bare Si(100), with buckled dimers (p(2×2)), surface Si atom (bonded to 3 Si, and to Mo of the adsorbate; 0.3 Å below the adsorbate-free surface's top heavy atom) beside reacted MoOCl4 (split into Cl2MoO (on Si) and 2 × Cl (on Si)), coverage 0.85 per nm² / r²SCAN ΔSCF on r²SCAN+rVV10 geometries (remark: its lab check passed, but had no case like this; other products may be lower) / E$_{B}$(Si 2p3/2) (adsorbate-free surface E$_{vac}$ = 0, calibrated to one experimental line) 104.41 eV / XPS chemical shift of Si 2p3/2 from the substrate component 0.16 eV / initial-state term of ΔE$_{B}$(Si 2p3/2) relative to the substrate line 0.10 eV / screening component of the substrate-referenced silicon 2p3/2 binding-energy shift 0.06 eV
clean (0001) surface of β-Si$_{3}$N$_{4}$, surface Si atom (bonded to 3 N, and to Cl of the adsorbate; 0.2 Å below the adsorbate-free surface's top heavy atom) beside reacted SiH2Cl2 (split into ClH2Si (on N and Si) and Cl (on Si)), coverage 0.67 per nm² / HSE06 ΔSCF on r²SCAN+rVV10 geometries (remark: its lab check passed, but had no case like this; the surface is metastable, as it has a lower form; other products may be lower) / E$_{B}$(Si 2p3/2) (adsorbate-free surface E$_{vac}$ = 0, calibrated to one experimental line) 107.99 eV / XPS chemical shift of Si 2p3/2 from the substrate component 1.18 eV
clean (010)-oriented NiSi surface (Pnma convention, b shorter than a and c), surface Si atom (bonded to 4 Ni, and to Si of the adsorbate; 0.1 Å above the adsorbate-free surface's top heavy atom) beside reacted SiH(NMe2)3 (split into C6H18N3Si (on Si) and H (on Ni)), coverage 0.89 per nm² / r²SCAN ΔSCF on r²SCAN+rVV10 geometries (remark: its lab check passed, but had no case like this; the thin slab distorts; the surface is metastable, as it has a lower form; other products may be lower) / Si 2p3/2 core-electron binding energy (CEBE) from E$_{F}$ on a scale anchored to one measured line 99.19 eV / XPS chemical shift of Si 2p3/2 from the substrate component -0.37 eV / initial-state term of ΔE$_{B}$(Si 2p3/2) relative to the substrate line -0.36 eV / screening component of the substrate-referenced silicon 2p3/2 binding-energy shift -0.01 eV
α-cristobalite SiO2(101) with 4.9 OCH3 per nm², surface Si atom (bonded to 4 O; 2.3 Å below the surface's top heavy atom; one of 4 alike) / HSE06 ΔSCF on r²SCAN+rVV10 geometries (remark: its lab check passed, but had no case like this) / Si 2p3/2 binding energy (referenced to the vacuum level, calibrated to one measured line) 107.45 eV / XPS chemical shift of Si 2p3/2 from the substrate component -0.17 eV
dimerized (100) face of Si$_{0.5}$Ge$_{0.5}$, each dimer carrying OH on its silicon atom and H on its germanium atom, with the OH groups zigzagging from side to side along the row, surface Si atom (bonded to Si and Ge, and to 2 O of the adsorbate; 2.5 Å below the adsorbate-free surface's top heavy atom) beside reacted O3 (split into 3 × O (on Si)), coverage 0.82 per nm² / HSE06 ΔSCF on r²SCAN+rVV10 geometries (remark: one random arrangement of the alloy; other products may be lower) / E$_{B}$(Si 2p3/2) (adsorbate-free surface E$_{vac}$ = 0, calibrated to one experimental line) 105.02 eV / XPS chemical shift of Si 2p3/2 from the substrate component 1.28 eV
clean CoSi$_{2}$(111) surface with Si–Co–Si trilayer termination, surface Si atom (bonded to 3 Co and 3 Si, and to F of the adsorbate; 0.1 Å below the adsorbate-free surface's top heavy atom) beside adsorbed atomic F, coverage 0.91 per nm² / PBEsol ΔSCF on r²SCAN+rVV10 geometries (remark: its lab check passed, but had no case like this) / Si 2p3/2 core-electron binding energy (CEBE) from E$_{F}$ on a scale anchored to one measured line 99.87 eV / XPS chemical shift of Si 2p3/2 from the substrate component 0.30 eV